Calculated properties

We ran r²SCAN+rVV10 on the reaction O(surface) + F2(g) → 2 F(surface) + 1/2 O2(g) on initially bare α-quartz SiO2(0001), closed by siloxane bridges, after replacing 1.4 O per nm² by 2 F each (1.44 nm² cell) (remark: not checked against measurements) and found that its mean energy change of the reaction on going from zero to this coverage is -4.89 eV.

When bis(cyclopentadienyl)ruthenium adsorbed on a full inhibitor layer of butanal (bound by butanal → C4H8O*; 0.9 per nm²) on non-crystalline Si3N4 with 4.3 surface NH2 and 4.3 surface NH per square nanometer (1.16 nm² periodic slab, gas held at 10 Pa) is calculated with transition-state theory on optB88-vdW//r²SCAN+rVV10 (remark: not checked against measurements; one patch of a glass that a learned potential made; the slab has a lower form; with estimated vibrations), the log10 of the equilibrium site occupancy (fraction of sites) by the intact molecule at 250 °C, neglecting reactions is -3.0.

When a Ga atom (bonded to 5 O; 3.13 Å from the defect) at an O vacancy holding two H (charge 0; as two H on metals; the missing O was bonded to 3 In and 1 Ga; nearest metals Ga at 1.9 Å, In at 2.2 Å, In at 2.3 Å, In at 2.5 Å and In at 3.4 Å) in amorphous In-Ga oxide (In:Ga = 2:1) is calculated with HSE06 on r²SCAN geometries (remark: such values missed their lab check; a learned potential made the glass; the sign means little, as η is near 1), the C_Q (e²qQ/h) of ⁷¹Ga is 12.7 MHz.

We ran PBEsol (partly with r²SCAN force constants) + T-matrix and Boltzmann transport on substitutional In (InC) in diamond (C) (q = +1, S = 2/2, without phonon–carrier scattering, n_def = 1×10²⁰ cm⁻³) (remark: the same calculation in r2SCAN missed its lab check on dopants that give free carriers; leaves out scattering by the defect's spin or reorientation; rough, as its spin state depends on the k-points) and found that its mean defect scattering rate of 4 THz phonons is 26 ns⁻¹, its mean defect scattering rate of 6 THz phonons is 590 ns⁻¹, its mean defect scattering rate of 8 THz phonons is 100 ns⁻¹, its mean defect scattering rate of 12 THz phonons is 210 ns⁻¹, its mean defect scattering rate of 16 THz phonons is 180 ns⁻¹ and its mean defect scattering rate of 24 THz phonons is 140 ns⁻¹.

We ran RPBE ΔSCF on r²SCAN+rVV10 geometries on a surface Ir atom (bonded to 9 Ir, and to Si of the adsorbate; 0.1 Å above the adsorbate-free surface's top heavy atom; one of 2 alike) beside reacted SiH2I2 (split into SiH (on Ir), H (on Ir) and 2 × I (on Ir)) on clean Ir(111) surface (adsorption density 0.98 nm⁻²) (remark: its lab check passed, but had no case like this; other products may be lower) and found that its Ir 4f7/2 core-level binding energy relative to EF (calibrated against one experimental peak) is 60.38 eV and its Ir 4f7/2 binding energy shift relative to the substrate peak is -0.43 eV.

When a C dangling bond (backed by three Si) near the interface of nitrided SiO2 on 4H-SiC(11-20) (0.7 Å into the 4H-SiC from interface 2, total charge 0, reaction: C• + H2 → C-H + H) is calculated with HSE06 (remark: one path at one site in one model; this method missed its lab check), the relative energy of the initial state (zero: separated neutral dangling bond and H2 gas molecule) is 0.06 eV, the TS energy referenced to the separated reactants, neutral dangling bond and gas-phase H2 is 0.62 eV, the energy of the final state with respect to the neutral dangling bond plus free H2 is 0.11 eV and the ΔE_rxn (separated reactants → separated products) is 0.07 eV.

When gaseous Ta(NMe2)3⁺ (doublet, cation of: tris(dimethylamido)tantalum) is calculated with ωB97X-D3(BJ), the zero-point energy is 6.771 eV.

We ran PBE0-D3(BJ)//ωB97X-D3(BJ) on the gas-phase ion-pair formation e⁻ + i-C3F7 → CF3CF⁻ + CF3⁺ + e⁻ (parent molecule: heptafluoroisopropyl radical) (remark: not checked against measurements) and found that its thermochemical threshold at 0 K is 11.03 eV.

We ran r²SCAN+rVV10 on rescaled rev-vdW-DF2 geometries on O in place of one Al atom 5.4 Å below the Al-terminated Al3Ti(110) surface (O relaxes off the site) (remark: the same calculation in rev-vdW-DF2 missed its lab check on pure metals) and found that its incorporation energy of O in place of Al (vs. gaseous H2O less H2 for O, crystalline Al for the removed atom) is 1.64 eV.

When N on O's site in amorphous In-Ga-Zn oxide (In:Ga:Zn = 3:2:1) (at an O site originally bonded to Ga at 1.91 Å, In at 2.17 Å, In at 2.21 Å, Zn at 2.24 Å, Fermi level at the conduction band minimum, against ½N2 and ½O2) is calculated with DD-PBE0 (remark: a learned potential made the glass; not checked against measurements, and a related check on crystals missed; one site in one model), the ΔEf (charge +1) is 6.13 eV and the ΔEf (charge -1) is 3.45 eV.

We ran PBE0-D3(BJ)//ωB97X-D3(BJ) on the gas-phase dissociative electron attachment e⁻ + [InF3]2 → InF3⁻ + InF3 (remark: not checked against measurements) and found that its thermochemical threshold at 0 K is -0.53 eV.

When the band of the Si-H stretch of SiH bonded to three Si (one mode per cell) at the reacting site before the step Si-H* + HfCl4 → Si-HfCl3* + HCl on Si(111):H with one H on every atop site (1.2 nm² supercell) is calculated with PBEsol, the ω_harm is 2086 1/cm.

When the gas-phase dissociation HfCl3(NEt2)⁺ → HfCl3⁺ + NEt2 is calculated with ωB97M-V//ωB97X-D3(BJ) (remark: not checked against measurements), the D(0 K) is 3.68 eV.

When a-Ga-Zn-O (Ga:Zn = 1:1) containing an O_i defect (at a site where it rests at charge 0 as a peroxide ion, with O bonded to Ga at 1.94 Å, Zn at 2.05 Å, Zn at 2.06 Å, and O bonded to Zn at 1.95 Å, Zn at 2.33 Å, Zn at 2.41 Å) is calculated with HSE06 (remark: a learned potential made the glass; not checked against measurements, and a related check on crystals missed; the RPA puts such levels lower in energy; one site in one model), the Ec − ε(0/2−) is 1.31 eV.

We ran rev-vdW-DF2 on the RuH(PF2)2(PF3)/Ru(0001) adsorption system and found that its minimum Ru-Ru bond length between adsorbate and surface is 2.59 Å, its shortest interfacial P–Ru bond, adsorbate P to surface Ru is 2.32 Å, its shortest interfacial H–Ru bond, adsorbate H to surface Ru is 1.86 Å, its maximum Ru–P bond distance in the adsorbate is 2.28 Å, its maximum F–P bond distance in the adsorbate is 1.62 Å and its r(Ru–H) within the adsorbate is 1.96 Å.

We ran HSE06 ΔSCF on an Al atom (bonded to 4 N at 1.86 to 1.91 Å; 3.8 Å from the defect's centre; 1.6 Å into the Al0.25Ga0.75N from the interface at the Ga face (0001) of GaN) at interstitial H (charge -1; 2.3 Å into the Al0.25Ga0.75N from the interface at the Ga face (0001) of GaN) in a stack of epitaxial Al0.25Ga0.75N on GaN(0001) with no misfit strain relaxation (remark: atoms' shifts narrowly missed their lab check; one small model of the interface; the alloy is an ordered stand-in; the frozen core made Al's shifts 12% off in test molecules) and found that its Al 2p binding energy shift referenced to the average in the interior of defect-free Al0.25Ga0.75N is -0.46 eV.

When an O atom (bonded to 3 In and 1 Ga; 3.35 Å from the defect) at an O vacancy (charge +2; the missing O was bonded to 3 In and 1 Zn; nearest metals In at 2.4 Å, In at 2.4 Å, In at 2.4 Å, Zn at 2.9 Å and In at 3.2 Å) in amorphous In-Ga-Zn oxide (In:Ga:Zn = 3:1:2) is calculated with r2SCAN (remark: such values missed their lab check; a learned potential made the glass), the ¹⁷O quadrupolar coupling constant C_Q is -1.59 MHz and the EFG tensor asymmetry is 0.64.

When wurtzite AlN with Mg on 8.33% of the cation sites and Si on 8.33% of the cation sites (stress-free, one quasi-random Al40Mg4Si4N48 cell, uniform polarization reversal through the layered hexagonal structure) is calculated with HSE06 on r²SCAN+rVV10 geometries, the computed band gap (at the transition state) is 4.33 eV.

When Cr on In's site in bixbyite In2O3 in Ia-3 (charge +1, spin 1, on the In site with 6 O at a mean 2.19 Å, about C2 symmetry, nucleus: In with 6 O at 2.12 to 2.32 Å, 3.37 Å from the atom with the most spin, mean of 2 alike) is calculated with DD-PBE0 on HSE06 geometries (remark: the isotropic part lacks core polarization), the ¹¹⁵In isotropic hyperfine constant is 31.2 MHz and the anisotropic ¹¹⁵In hyperfine interaction constant b (A∥ = a + 2b) is 1.11 MHz.

When the reaction Al(CH3)3* + WCl6* → Al(CH3)3Cl* + WCl5* on W(110) is calculated with optB88-vdW//rev-vdW-DF2 (remark: this method puts whole depositions too far uphill; a bond is so stretched that an adsorbate may be little more than its pieces), the ΔE of reaction with adsorbates at infinite separation is -3.80 eV.

When one NH3 molecule in P2O5-SiO2 glass with an atomic ratio Si:P of 8:1 (model composition Si32P4O74) (saddle-point configuration at one model cell's migration bottleneck, inside a ring containing 7 Si, 2 P and 9 O, centre 2.32 Å from the nearest atom of the guest-free glass, minimum guest–host distance 2.05 Å (H–O)) is calculated with r²SCAN+rVV10 (remark: the glass is a bond-switching model), the rigid-host harmonic ω_max of the guest is 3600 1/cm, the ω_harm of the guest (2nd highest mode, fixed host) is 3570 1/cm, the harmonic vibrational frequency of the guest's 3rd highest mode with the glass atoms frozen is 3460 1/cm, the 4th highest harmonic vibrational wavenumber of the guest in the rigid glass is 1650 1/cm, the 5th highest harmonic vibrational wavenumber of the guest in the rigid glass is 1630 1/cm and the 6th highest harmonic vibrational wavenumber of the guest in the rigid glass is 1140 1/cm.

When an isolated pair of neutral Ti and Os atoms (lowest electronic state found, the interaction energy over the bare nuclei's repulsion) is calculated with scalar-relativistic r²SCAN (remark: not checked against measurements), the screening function at r = 0.3 Å is 0.117, the screening function at r = 0.35 Å is 0.0910, the screening function at r = 0.4 Å is 0.0711, the screening function at r = 0.45 Å is 0.0560, the screening function at r = 0.5 Å is 0.0446 and the screening function at r = 0.6 Å is 0.0293.

When the reaction CH3NHCH2* → CH3NHCH* + H* on Si-terminated MnP-type RhSi(011) (axes b < a < c) is calculated with r²SCAN+rVV10//rev-vdW-DF2 (remark: not checked against measurements), the ΔE of reaction with adsorbates at infinite separation is 0.36 eV.

We ran rev-vdW-DF2//r²SCAN+rVV10 on SiCl4 adsorbed on bare Ge(111), with adatoms and rest atoms (2×2) (coverage 0.60 per nm², reacted: split into SiCl3 (on Ge) and Cl (on Ge), 1 Si-Cl bond opened) (remark: the same calculation in r2SCAN+rVV10 missed its lab check; other products may be lower) and found that its energy of reactive adsorption from the gas phase, negative for exothermic adsorption is -1.32 eV.